Computed values

Q: What does GGA-PBEsol give for grain-boundary diffusion of Cu in the fcc Ir Σ5 (001) twist boundary (remark: the same calculation in r2SCAN missed its lab check)?
A: The activation energy for migration of the Cu–vacancy pair on Ir sites along [310] is 1.02 eV, the activation energy for migration of the Cu–vacancy pair on Ir sites along [-130] is 1.03 eV, the Em(Cu_i) along [310], interstitial or interstitialcy is 1.25 eV and the Em(Cu_i) along [-130], interstitial or interstitialcy is 1.25 eV.